[PBE0-D3(BJ) on r²SCAN+rVV10 geometries] porous organosilicate glass (SiCOH) with two methyl groups to three Si (modelled as Si27C18O45H54), reaction Si-O + HCl → Si-Cl + H-O of one molecule with one Si-O bond, at one 1.62 Å bond picked as typical, with the attacked Si bonded to 3 O and 1 C, and the leaving O to 2 Si at an angle of 150° to the bond (remark: not checked against measurements; the glass is a bond-switching model): energy of the unreacted molecule adjacent to the bond vs. the isolated molecule and guest-free glass = -0.42 eV
[rev-vdW-DF2 on r²SCAN+rVV10 geometries] borosilicate glass with four B to 15 Si (modelled as Si30B8O72), reaction Si-O + HF → Si-F + H-O of one molecule with one Si-O bond, at one 1.63 Å bond picked as typical, with the attacked Si bonded to 4 O, and the leaving O to 2 Si at an angle of 126° to the bond (remark: not checked against measurements; the glass is a bond-switching model): energy of the unreacted molecule adjacent to the bond vs. the isolated molecule and guest-free glass = -0.29 eV
[rev-vdW-DF2 on r²SCAN+rVV10 geometries] amorphous SiOCN with 11% H (modelled as Si40O40N18C10H14), reaction Si-N + H2O → Si-OH + H-N of one molecule with one Si-N bond, at one 1.73 Å bond picked for a low transition state, with the attacked Si bonded to 2 O, 1 N and 1 C, and the leaving N to 3 Si at angles of 107° and 135° to the bond (remark: not checked against measurements; the glass is a bond-switching model): energy of the unreacted molecule adjacent to the bond vs. the isolated molecule and guest-free glass = -0.44 eV
[r²SCAN+rVV10] phosphorus-doped oxide (PSG) with 1 P per 8 Si (Si32P4O74 cell), reaction P-O + H2O → P-OH + H-O of one molecule with one P-O bond, for one 1.56 Å P–O bond chosen for a low-energy transition state, attacked P bonded to 4 O, leaving O bonded to 1 P and 1 Si with a bond angle of 153° (remark: not checked against measurements; the glass is a bond-switching model): energy of the unreacted molecule adjacent to the bond vs. the isolated molecule and guest-free glass = -0.59 eV
[PBE0-D3(BJ) on r²SCAN+rVV10 geometries] amorphous hydrogenated silicon-rich nitride (SiN:H) with 13 atomic percent hydrogen (simulation cell Si52N56H16), reaction Si-N + H2O → Si-OH + H-N of one molecule with one Si-N bond, at one 1.81 Å bond picked for a low product, with the attacked Si bonded to 1 H, 2 N and 1 Si, and the leaving N to 3 Si at angles of 107° and 133° to the bond (remark: not checked against measurements; the glass is a bond-switching model; includes a lasting rearrangement of the glass): energy of the unreacted molecule adjacent to the bond vs. the isolated molecule and guest-free glass = -0.46 eV
[PBE0-D3(BJ) on r²SCAN+rVV10 geometries] amorphous SiC:H with a hydrogen content of 42 at.% (simulation cell Si40C44H60), reaction Si-CH3 + H2O → Si-OH + CH4 of one molecule with one Si-CH3 bond, at one 1.89 Å bond picked for a low product, with the attacked Si bonded to 3 C and 1 Si, and the leaving C to 3 H and 1 Si at angles of 107°, 107° and 119° to the bond (remark: not checked against measurements; the glass is a bond-switching model): energy of the unreacted molecule adjacent to the bond vs. the isolated molecule and guest-free glass = 0.47 eV
[r²SCAN on r²SCAN+rVV10 geometries] a-HfAl2O5, reaction Al-O + NH3 → Al-NH2 + H-O of one molecule with one Al-O bond, at one 1.83 Å bond picked for a low transition state and for a low product, with the attacked Al bonded to 4 O, and the leaving O to 2 Al and 1 Hf at angles of 109° and 132° to the bond (remark: not checked against measurements; a learned potential made the glass; other bonds change too; the search is unsure in glasses with a metal): energy of the unreacted molecule adjacent to the bond vs. the isolated molecule and guest-free glass = 0.68 eV
[r²SCAN+rVV10] amorphous SiO2, reaction Si-O + HBr → Si-Br + H-O of one molecule with one Si-O bond, at one 1.61 Å bond picked as typical, with the attacked Si bonded to 4 O, and the leaving O to 2 Si at an angle of 158° to the bond (remark: not checked against measurements; a learned potential made the glass): energy of the unreacted molecule adjacent to the bond vs. the isolated molecule and guest-free glass = -0.33 eV
[PBE0-D3(BJ) on r²SCAN+rVV10 geometries] amorphous SiO2 with one OH group per six Si atoms (Si36O75H6 model), reaction Si-OH + H2O → Si-OH + H2O of one molecule with one Si-OH bond, cleavage of one 1.62 Å bond chosen for a low-lying transition state, between an attacked Si bonded to 4 O and a leaving O bonded to 1 H and 1 Si with a bond angle of 114° (remark: not checked against measurements; the glass is a bond-switching model): energy of the unreacted molecule adjacent to the bond vs. the isolated molecule and guest-free glass = -0.76 eV
[rev-vdW-DF2 on r²SCAN+rVV10 geometries] a-Si4O5N2, reaction Si-N + HF → Si-F + H-N of one molecule with one Si-N bond, one bond selected for low ETS, r = 1.62 Å, CN(attacked Si) = 4 N, CN(leaving N) = 2 Si, θ(Si–N–Si) = 142° (remark: not checked against measurements; a learned potential made the glass): energy of the unreacted molecule adjacent to the bond vs. the isolated molecule and guest-free glass = -0.48 eV
[r²SCAN+rVV10] organosilicate glass (SiCOH) with CH2 as a quarter of its bridges (modelled as Si32C16O48H32), reaction Si-C + HF → Si-F + H-C of one molecule with one Si-C bond, at one 1.87 Å bond picked for a low product, with the attacked Si bonded to 2 O and 2 C, and the leaving C to 2 H and 2 Si at angles of 107°, 111° and 116° to the bond (remark: not checked against measurements; the glass is a bond-switching model): energy of the unreacted molecule adjacent to the bond vs. the isolated molecule and guest-free glass = -0.54 eV
[r²SCAN on r²SCAN+rVV10 geometries] hydrogenated amorphous silicon carbonitride (SiCN:H) with 21% H (modelled as Si46N32C26H28), reaction Si-C + NH3 → Si-NH2 + H-C of one molecule with one Si-C bond, at one 1.88 Å bond picked as typical, with the attacked Si bonded to 2 N and 2 C, and the leaving C to 1 H and 3 Si at angles of 109°, 114° and 116° to the bond (remark: not checked against measurements; the glass is a bond-switching model; this glass's gap and easiest reactions may be those of defects): energy of the unreacted molecule adjacent to the bond vs. the isolated molecule and guest-free glass = -0.38 eV